V_O + H + F near the a-SiO<sub>2</sub>/a-InGaZnO<sub>4</sub> interface (model 2) (z = 0.4 Å into amorphous SiO<sub>2</sub>, with z = 0 at interface 1) was studied in HISS (remark: one site in one model; includes a wider rearrangement of the stack; not checked against measurements), where its binding energy (positive if bound) relative to a free H atom and a free F atom (charge 0 before and after) equals 7.28 eV.